DFT results

Compound	Case	Theory	Remark	First-moment (centroid) shift ΔE of the O K-edge absorption versus the same atom in the defect-free host, mean for 16 sites [eV]	Change in centroid energy of an atom's O K-edge absorption on introducing the defect, lowest of 16 sites [eV]	Highest value over 16 sites of the oxygen K-edge X-ray absorption centroid shift, referenced to the same atom without the defect [eV]	1σ(ΔE_centroid) for O K-edge absorption over 16 sites [eV]	Shift of the centroid of the O K-edge absorption (relative to the same atom without the defect, mean over the 3 sites where it's bonded to 3 In) [eV]	Average shift in the center of gravity of the O K-edge absorption relative to the same atom without the defect (3 sites with 3 In and 1 Ga nearest neighbors) [eV]
amorphous multicomponent oxide with In, Ga and Zn cations in a mole ratio of 3:1:1	O atom (of those within 4 Å) whose 1s level changes most at an O vacancy (charge 0)	r2SCAN with half a core hole	such values missed their lab check; a learned potential made the glass; some sites may ionize in a larger cell; some sites include a lasting rearrangement of the glass	-0.16	-0.70	0.24	0.26	-0.24	-0.44